Calculated properties

Crystal & Case & Theory & Remark & Bond distance R(Ru–O) [Å] & Shortest Ru–Ru bond length [Å] & Maximum Ru–Ru bond length [Å] & Distance from surface Ru to the bonded Cl atom of the adsorbate [Å] \\
\hline
Ru(0001)-(2×2) with 0.25 ML of O in hcp sites & surface Ru atom (bonded to O and 9 Ru, and to Cl of the adsorbate; 1.1 Å below the adsorbate-free surface's top heavy atom; one of 2 alike) beside reacted WOCl4 (split into Cl3OW (on O and Ru) and Cl (on Ru)), θ = 0.99 nm⁻² & r²SCAN+rVV10 & other products may be lower & 2.08 & 2.57 & 2.87 & 2.51 \\